crystal; space group; case; functional; result
Sc₃Y₂N₅; I4/mmm; -; DFT (PBEsol); volume per atom 12.5 Å^3/atom
AlB2N2P; Imm2; (100) surface, 6.4 Å film; DFT (PBEsol); "mean nearest-neighbor separation 1.532 Å; film thickness (nucleus to nucleus) 5.445 Å; minimum distance between any two atoms 1.304 Å"
monoclinic ZrLi₂O₃; C2/c; (010)-oriented surface, 4.5 Å film; DFT (r2SCAN); ionisation energy 4.92 eV
GaScN₂; P3m1; (112̄0)-oriented surface, 6.7 Å film; DFT (r2SCAN); "mean nearest-neighbor separation 1.933 Å; film thickness (nucleus to nucleus) 5.265 Å; minimum distance between any two atoms 1.860 Å"